Computed values

* Al₂Ba₂KF₁₁ in I4/mmm, #139: r2SCAN in-plane (ab) hole effective mass 8.8 m_e
* Cr₂GaAgO₈ in P3̄, #147: r2SCAN in-plane (ab) hole effective mass 14 m_e, hole effective mass along [001] 8.0 m_e
* Hg₃K₂Si₂S₈ in C2, #5: r2SCAN+rVV10 hole effective mass mh* at 16° to the [101̄] axis 0.59 m_e, hole effective mass along b 0.82 m_e, hole effective mass mh* at 16° to the [101] axis 1.3 m_e
* TlH₂F₁₀As in P2₁/c, #14: r2SCAN+rVV10 mh* (∥ a) 1.1 m_e, hole effective mass along b 1.2 m_e